At the MS2 level, monoclinic Mg2SnGe2O8 [#12] (remark: doubtful: it includes the strain energy of another functional's geometry) shows a ΔH_mix relative to Mg2Ge3O8 (C2/m) and Mg2Sn3O8 (C2/m) of 19.24 meV/atom.